cubic LaYSc<sub>2</sub> (space group Fm-3m) by r²SCAN => permittivity at 633 nm (ε1) -1.6, permittivity at 633 nm (ε2) 12
Bi2W3O10(TeO3)2 (space group C2/c) by r²SCAN => shear modulus 41.3 GPa, Young's modulus 99.8 GPa, Poisson ratio 0.21, density 7.68 g/cm³, hydrostatic bulk modulus 55.2 GPa, universal anisotropy index 0.64